Compound  Symmetry  Case  Method  Lattice constant a [Å]  Lattice constant c [Å]  Density [g/cm³]  Mean distance to the nearest neighbour [Å]  Shortest distance from O to its first shell of neighbours [Å]  Longest distance from O to its first shell of neighbours [Å]
ordered Cd0.5Zn0.5O  R3m, #160  under an applied pressure of 6 GPa  DFT-PBEsol  3.300  16.90  6.558  1.989  1.911  2.156